Computed values

* Al<sub>5</sub>CoY in P4/mmm, substitutional Fe on the Co site (FeCo), 25% Fe-doped: HSE06 DOS near E<sub>F</sub> (about ±0.4 eV) 0.244 states/eV per atom
* Nb2FeB2 in P4/mbm, neutral B vacancy, 30-atom cell: GGA-PBEsol DOS near E<sub>F</sub> (about ±0.4 eV) 0.576 states/eV per atom, near-E<sub>F</sub> spin polarization 32.45 %, total spin magnetic moment of the cell 8.106 μ_B, max. atomic spin moment m<sub>s</sub> 1.558 μ_B
* ZnCd<sub>5</sub>S<sub>3</sub>Te<sub>3</sub> in Cm, substitutional Hg on the Cd site (HgCd) (site 2 of 5), 1/15 substitution: PET-OMat-S (machine-learned potential) substitutional energy 0.92 eV
* L12 Pd<sub>3</sub>V, substitutional In on the vanadium site (In<sub>V</sub>), 1/8 substitution: r²SCAN a-axis lattice constant 3.892 angstrom, ⟨d<sub>NN</sub>⟩ (dopant site, 12-fold coordination) 2.807 angstrom, change in cell volume per atom 0.805 %
* VMnTlCl<sub>6</sub> in P312, (11-20) face, film 9.5 angstroms in thickness: HSE06 calculated band gap 2.45 eV
* SnRuMg<sub>2</sub> in P6<sub>3</sub>/mmc, (0001) face, film 8.6 angstroms in thickness: HSE06 (remark: doubtful: it includes the strain energy of another functional's geometry) surface energy σ 0.91 J m-2
* PtMo in P4/mmm, (101) face, film 6.8 angstroms in thickness: r2SCAN+SOC surface energy σ 2.39 J m-2
* Mg7In2 in P-31m, (0001) surface, 7.8 Å film: WC work function Φ 3.37 eV
* MnTi<sub>2</sub>Zr in P4/mmm: HSEsol DOS near E<sub>F</sub> (about ±0.2 eV) 0.764 states/eV per atom, average electron speed at the Fermi level 3.126 10⁵ m/s
* AgAuYCa in F-43m, substitutional Cu on the Au site (CuAu), 1/8 substitution: r²SCAN a-axis lattice constant 7.200 angstrom, ⟨d<sub>NN</sub>⟩ (dopant site, 8-fold coordination) 3.108 angstrom, change in cell volume per atom -0.299 %
* ZnAgAu<sub>4</sub>Mg<sub>2</sub> in P4/mmm, substitutional In on the Mg site (InMg) (14-fold site), 1/8 substitution: r²SCAN DOS near E<sub>F</sub> (about ±0.4 eV) 0.253 states/eV per atom
* Ta<sub>15</sub>PbBaO<sub>32</sub> in R3: r²SCAN cell volume per atom 12.7 Å3/atom
* In3BiSe in P21/m, (001) surface, 9.6 Å film: HISS+SOC work function Φ 3.96 eV
* Zn<sub>4</sub>BeSe<sub>3</sub>Te<sub>2</sub> in Imm2, (100) face, film 6.1 angstroms in thickness: MS-PBEl (remark: doubtful: it includes the strain energy of another functional's geometry) surface energy σ 0.28 J m-2
* Ga<sub>2</sub>Ni<sub>2</sub>YMg in P-3m1: SevenNet-l3i5 (machine-learned potential) G<sub>VRH</sub> 30.88 GPa, aggregate Young's modulus Y (VRH) 83.90 GPa, elastic constant C<sub>11</sub> 172.4 GPa, elastic constant C<sub>12</sub> 95.36 GPa, elastic constant C<sub>13</sub> 66.30 GPa, elastic constant C<sub>33</sub> 118.3 GPa
* Sn<sub>3</sub>Si<sub>5</sub> in P3m1: GFN1-xTB (tight binding) bulk elastic modulus 58 GPa